Computed values

## CaPb2SnTe2S2 (space group P2/m)
DFT-r2SCAN results
remark: doubtful: the cell's symmetry or starting geometry may have kept it from a lower structure
heat of formation: -0.83 eV atom⁻¹

## Te3SeO8 (space group Pm)
MACE-MPA-0+D3(BJ) (machine-learned potential) results
remark: doubtful: it relaxed to a cell whose proportions differ from the given one's by over 8%
heat of formation: -1.13 eV atom⁻¹

## SrMgAu5 (space group I-4m2)
mBEEF results
remark: doubtful: it includes the strain energy of another functional's geometry
heat of formation: -0.65 eV atom⁻¹

## CsKUBr6 (space group F-43m)
DFT-r2SCAN results
heat of formation: -1.94 eV atom⁻¹

## Nb5Ru6Pt (space group Immm)
PET-OMAD-S (machine-learned potential) results
heat of formation: -0.26 eV atom⁻¹

## SrCaSi2N2 (space group P2_1/m)
N12 results
heat of formation: -0.66 eV atom⁻¹

## ZrNiSi (space group Pnma)
DFT-r2SCAN results
heat of formation: -0.94 eV atom⁻¹

## Ba4Ge2O (space group P2_1/m)
DFT-PBEsol results
heat of formation: -1.09 eV atom⁻¹